Calculated properties

r2SCAN meta-GGA run on AgGe2As3 [Cc] finished: enthalpy of formation = 0.02 eV per atom
r2SCAN meta-GGA run on covellite copper(II) sulphide [P6₃/mmc] finished: enthalpy of formation = -0.28 eV per atom; vs measured: formation enthalpy -53.1 kJ/mol (covellite, 298.15 K)
r2SCAN meta-GGA run on Sc₂In₄O₉ [P3̄c1] finished: enthalpy of formation = -2.48 eV per atom
r2SCAN meta-GGA run on Zn3Sn2O7 [Cmc21] finished: enthalpy of formation = -1.70 eV per atom
r2SCAN+U run on Ca₃LaTi₄O₁₂ [Pm] finished: enthalpy of formation = -3.49 eV per atom
r2SCAN meta-GGA run on calcium iridate [Cmcm] finished: enthalpy of formation = -1.90 eV per atom
r2SCAN+rVV10 run on Tl₂PdCl₄ [P4/mmm] finished: enthalpy of formation = -1.02 eV per atom
r2SCAN meta-GGA run on NaGe2N3 [Cmc21] finished: enthalpy of formation = -0.34 eV per atom
r2SCAN meta-GGA run on calcium tellurite [P2₁] finished: enthalpy of formation = -2.12 eV per atom; vs measured: CaTeO3 (phase not stated): formation enthalpy -1123 kJ/mol
r2SCAN meta-GGA run on UO2Cl2 [Pnma] finished: enthalpy of formation = -2.62 eV per atom; vs measured: formation enthalpy -1243.6 kJ/mol, or -2.5778 eV/atom (single crystal, 298.15 K, solution calorimetry)
r2SCAN+U run on Zn₄CoO₅ [P3m1] finished: enthalpy of formation = -1.61 eV per atom
r2SCAN+U run on CsVMo₂O₈ [P3̄m1] finished: enthalpy of formation = -2.18 eV per atom
r2SCAN+rVV10 run on SbSiSe₃ [R3̄] finished: enthalpy of formation = -0.38 eV per atom
r2SCAN+rVV10 run on plutonium bismuthide [Fm3̄m] finished: enthalpy of formation = -0.71 eV per atom; vs measured: formation enthalpy -117 kJ/mol (298 K)
r2SCAN meta-GGA run on ZrNi₄P₂ [P4₂/mnm] finished: enthalpy of formation = -0.85 eV per atom
r2SCAN meta-GGA run on ZrNbP [Pnma] finished: enthalpy of formation = -1.20 eV per atom